AM05 gives rhombohedral AuSbO<sub>2</sub> (R-3m, #166) ((0001)-plane biaxial strain: -3%, cell clamped out of plane) a strain energy of 20.23 meV per atom and an average of the two in-plane principal stresses (tension taken as positive) of -6.584 GPa.
PBE0 gives tetragonal LaYTa<sub>2</sub>O<sub>8</sub> (I-4, #82) a theoretical bandgap energy of 6.90 eV.
SevenNet-0 (machine-learned potential) predicts that Ge5Si4C3 (Pm) has a G<sub>Hill</sub> of 27.66 GPa, a VRH Young's modulus of 72.28 GPa, a polycrystalline Poisson's ratio ν (Hill average) of 0.306, a polycrystalline longitudinal sound velocity of 4.851 km/s, a transverse elastic wave velocity in the polycrystal of 2.563 km/s and a Debye temperature Θ<sub>D</sub> from the average sound velocity of 333.0 K.
PBEsol+DMFT gives ZrPdSi (Pnma) a maximum long-time d-shell magnetic moment in the paramagnetic phase of 0.000 Bohr magnetons, a largest instantaneous d-electron local moment of 0.795 Bohr magnetons and a mass enhancement m*/m of 1.008.
vdW-DF3-opt2 gives cubic xenon (Xe) (Fm-3m, #225) a V/N of 57.2 Å³ per atom.
r²SCAN+rVV10 gives orthorhombic W<sub>2</sub>Ru<sub>2</sub>Cu<sub>3</sub>Ni (Cmmm, #65) (remark: doubtful: it includes the strain energy of another functional's geometry) a ΔE vs. Fmmm order of -3.462 meV per atom.
DFT-PBEsol predicts that tetragonal TaCrIr<sub>6</sub> (P4/mmm, #123) has an enthalpy of formation of -0.42 eV per atom.
DFT-PBEsol gives tetragonal Pt<sub>5</sub>CuAl<sub>4</sub> (P4/mmm, #123) an average DOS within approximately ±0.2 eV of the Fermi level of 0.275 states/eV per atom.
DFT-PBEsol gives orthorhombic In<sub>2</sub>Te (Cmcm, #63) (at 1 GPa) an average DOS within approximately ±0.2 eV of the Fermi level of 0.410 states/eV per atom.
LAK predicts that tetragonal MnFe<sub>5</sub>Ni<sub>2</sub> (I4/mmm, #139) (remark: doubtful: it includes the strain energy of another functional's geometry) has an enthalpy of formation of 0.14 eV per atom.
PET-MAD-S 1.6 (machine-learned potential) gives ZrTa6C7 (C2/m) (+1% biaxial strain in the (001) plane) a strain energy of 3.176 meV per atom and an average of the two in-plane principal stresses (tension taken as positive) of 4.468 GPa.
PBEsol+D3(BJ) gives Sn4C2TeSe (P-6m2) (at 6 GPa) a theoretical bandgap energy of 0.00 eV.